DFT results

r2SCAN+U run on Ti3SiO6 (Pca21) finished: largest site-resolved magnetic moment = 0.87 μB, magnetisation μ_0M = 0.00 T
r2SCAN run on AlV2O4 (Fd-3m) finished: largest site-resolved magnetic moment = 1.77 μB, magnetisation μ_0M = 0.00 T, magnitude of the spin polarization at the Fermi level = 0.00 %, energetic preference for ferromagnetism over the lowest-lying alternative ordering = -219 meV per magnetic atom
r2SCAN run on Cr2P (Pnnm) (remark: the magnetic order is undecided) finished: largest site-resolved magnetic moment = 2.86 μB, magnetisation μ_0M = 0.12 T, magnitude of the spin polarization at the Fermi level = 25 %
r2SCAN+U run on NaVSO4F2 (P21/m) finished: largest site-resolved magnetic moment = 1.54 μB, magnetisation μ_0M = 0.00 T, energetic preference for ferromagnetism over the lowest-lying alternative ordering = -2 meV per magnetic atom
r2SCAN run on V2ScGe (P4/mmm) finished: largest site-resolved magnetic moment = 1.95 μB, magnetisation μ_0M = 0.00 T, magnitude of the spin polarization at the Fermi level = 0.00 %, energetic preference for ferromagnetism over the lowest-lying alternative ordering = -191 meV per magnetic atom
r2SCAN run on TcPtO4 (I41md) finished: largest site-resolved magnetic moment = 1.54 μB, magnetisation μ_0M = 0.00 T, energetic preference for ferromagnetism over the lowest-lying alternative ordering = -130 meV per magnetic atom
HSE06 run on MoGaO3 (R-3) finished: largest site-resolved magnetic moment = 1.45 μB, magnetisation μ_0M = 0.00 T
r2SCAN+U run on VO (P42/mmc) finished: largest site-resolved magnetic moment = 1.80 μB, magnetisation μ_0M = 0.00 T, energetic preference for ferromagnetism over the lowest-lying alternative ordering = -124 meV per magnetic atom